Computed values

crystal & symmetry & case & theory & remark & result \\
\hline
reaction ZrCpCl3* + H* → ZrCpCl2* + HCl* on Al-terminated D023-ZrAl3(110) & - & - & RPBE//rev-vdW-DF2 & the path's real top is probably higher; only an estimate, as no saddle converged & transition-state energy relative to the separately adsorbed reactants 1.27 eV \\
Au migration along the Ti-terminated Cu(111)/TiN(111) coincidence interface & - & 4:3 surface unit cells, twist angle 30°, in-plane strain in TiN of -2.4% and -2.4% & RPBE & the same calculation in r2SCAN missed its lab check; an idealized interface & solute segregation energy from the preferred site in bulk copper (negative for binding) -0.26 eV \\
a-In–Ga–Zn–O with cation ratio In:Ga:Zn = 2:3:1 & - & O atom (bonded to 2 In and 1 Ga; 2.33 Å from the defect) at interstitial H (charge +1; as a hydroxyl; nearest metals Ga at 2.5 Å, In at 2.6 Å, In at 2.8 Å, In at 2.8 Å and In at 3.1 Å) & DFT (r2SCAN) & not checked against measurements; a learned potential made the glass; without the cell's charged background, about 0.2 eV higher per unit of positive charge; with the core hole its sign may differ & O 1s binding energy shift in the initial-state approximation, relative to the O mean in the pristine film -0.54 eV; ΔE_B(O 1s, initial state) with respect to the same site in the defect-free cell 0.19 eV \\
SiH₃CH₃* → SiH₂CH₃* + H* over Si-terminated NbSi₂(101̄2) in the presence of 3.9 N(CH₃)₂ per nm² & - & slab cell with a surface area of 1.53 nm² & rev-vdW-DF2 & this method missed its lab check on clean surfaces' barriers; the layer rearranges into a higher form than its reference, and a lower one may exist; any barrier to entering the layer is left out & E_TS relative to the gas-phase reactant -0.06 eV \\
gaseous quintet NiH(SiCl3)Cl2 & - & - & ωB97X-D3(BJ) & a species has a lower, rearranged form; a species has a lower isomer; a species is a high-lying quintet, not what would really form & dipole moment 1.04 D \\
hexagonal La2O3 & P-3m1 & Hf on La's site next to Hf on La's site, in its lowest form at each charge & HSEsol & not checked against measurements & algebraically smallest eigenvalue of P_ij, the elastic dipole tensor, in the 0 charge state (positive if the crystal expands) -17.0 eV; intermediate eigenvalue of the elastic dipole tensor in charge state 0 (positive for lattice expansion) -6.1 eV; highest principal component of the elastic dipole tensor, P_max (charge state 0, positive for expansion of the host) -0.1 eV \\
one H₂ molecule on free-standing monolayer 1H-MoSe₂ with a single Se site vacant in the top layer & - & - & RPBE-D3(0) on r2SCAN+rVV10 geometries & r2SCAN+rVV10 missed its lab check on the few such cases measured; the molecule can also react with the sheet & upper-side physisorption energy E_ads, negative for binding -0.097 eV \\
alpha-Al2O3 & R-3c & Tc on Al's site, charge 0, spin 1, about C1 symmetry, nucleus: Al with 6 O at 1.85 to 1.98 Å, 3.51 Å from the atom with the most spin & PBEsol on HSE06 geometries & - & ²⁷Al C_Q 1.75 MHz; ∫(ρ↑ − ρ↓) dV over the atom's Voronoi cell 0.005 electrons \\
silicon vacancy on the silicon-terminated (101) face of WSi₂ (C11b) & - & most stable termination, unreconstructed & RPBE + transition-state theory with r2SCAN vibrations & the same calculation in r2SCAN missed its lab check on pure metals' adatoms; this ideal face wouldn't be stable in equilibrium; may not be converged with the cell's size & log10 of the surface diffusion coefficient for mass transport times layer thickness, δD_s in cm³/s, at 100 °C along [010] for the stoichiometric crystal -49.1; log10 of the surface diffusion coefficient for mass transport times layer thickness, δD_s in cm³/s, at 300 °C along [010] for the stoichiometric crystal -35.0; log10 of the surface diffusion coefficient for mass transport times layer thickness, δD_s in cm³/s, at 400 °C along [010] for the stoichiometric crystal -31.1 \\
reaction Si2H6* → 2 SiH3* on Rh(111) precovered with 2.5 Me-amd per nm² & - & 1.57 nm² cell, Me-amd: N,N'-dimethylacetamidinate & optB88-vdW//rev-vdW-DF2 & not checked against measurements; it may split as it lands; a bond is so stretched that an adsorbate may be little more than its pieces & reaction energy relative to isolated adsorbed species, without coadsorbate interactions -4.01 eV \\
polar orthorhombic Hf₀.₅Zr₀.₅O₂ (S.G. 29, Pca21), 1.56% O site vacancies, uncompensated & - & (001) film with ε_xx = ε_yy = +2% in the film plane, one Hf₁₆Zr₁₆O₆₃ SQS supercell, homogeneous reversal, former spacer layers carrying the polarization afterwards and former polar layers acting as spacers & r2SCAN+rVV10 & - & volume per cation site at the transition state 34.64 Å^3; computed band gap (at the transition state) 1.61 eV \\
intermediate 2 of the aqueous Si(NHSiH₃)(NH₂)₂-NHSiH₃ + H₂PO₄⁻ reaction (silicon nitride cluster model, Si–N cleavage) & - & 3 further explicit waters, etchant at 1 mol/L, associative path; at this point: adduct & ωB97M-V/SMD//B3LYP-D4 & - & Si(central)–N(leaving) Wiberg index 0.71; intrinsic atomic orbital partial charge on the central silicon atom 1.73 e; leaving-nitrogen IAO charge -1.19 e; Si–O Wiberg index for the newly created bond 0.67 \\
the gas-phase oxidative addition CoH(PF3)3 + SiH2Cl2 → CoH2(SiHCl2)(PF3)3 & - & - & PBE0-D3(BJ)//ωB97X-D3(BJ) & the same calculation in ωB97M-V missed its lab check on transition metals' reaction enthalpies & ΔH of reaction at 298 K -136.1 kJ mol⁻¹ \\
reaction Ta(NH2)Cp(CO)2* → TaCp(CO)2* + NH2* on N-terminated ε-TaN(10-11) & - & - & rev-vdW-DF2 & this method missed its lab check; further bonds break past the saddle & activation energy from the adsorbed reactant 0.48 eV \\
non-crystalline Ga-Zn oxide of metal composition Ga:Zn = 1:5 & - & Zn atom (neighbours O at 1.93, 1.95, 1.97 and 2.07 Å; nearest metal Zn at 2.71 Å; 3.67 Å from the defect) at an O vacancy holding one H (charge 0; as H on metal; the missing O was bonded to 4 Zn; nearest metals Zn at 1.8 Å, Zn at 1.9 Å, Zn at 2.1 Å, Zn at 2.4 Å and Zn at 3.6 Å) & DFT (r2SCAN) & not checked against measurements; a learned potential made the glass; the isotropic part lacks core polarization; this form is never the stable one in HSE06 & ⁶⁷Zn Fermi contact coupling constant 13.9 MHz; principal value of A(⁶⁷Zn) with the smallest magnitude 13.4 MHz; ⁶⁷Zn hyperfine principal value (intermediate in magnitude) 13.6 MHz; ⁶⁷Zn hyperfine principal value (largest in magnitude) 14.6 MHz \\
rhombohedral BTO & - & Pd_Ti defect & r2SCAN with HSE06 band edges & less sure for a partly filled d or f shell; a charge may not be stable; the host's gap is unsure & (0/-) acceptor level above the valence band 2.08 eV; (0/-) acceptor level below the conduction band 1.87 eV; (-/2-) double acceptor level above the valence band 2.10 eV; (-/2-) double acceptor level below the conduction band 1.86 eV \\